compound & space group & case & method & remark & result \\
\hline
CaHgSnSe3 & P-6, No. 174 & - & PBE & doubtful & electron effective mass 1.18 m_0 \\
CdMn2Te3 & P-3m1, No. 164 & - & PBEsol & - & mean density of states in a window of roughly ±0.4 eV centred on EF 0.320 states/eV per atom; max. atomic spin moment ms 4.003 μ_B \\
CdHgSeTe & P3m1, No. 156 & -1.5% strain along the [0001] axis, no transverse cell relaxation & PBE+D3(BJ) & without LO-TO splitting & highest Γ-point phonon frequency 176 1/cm \\
GeS2 & Ibam, No. 72 & (001) biaxial strain, ε = +2.4% & SCAN & - & electron effective mass 0.70 m_0 \\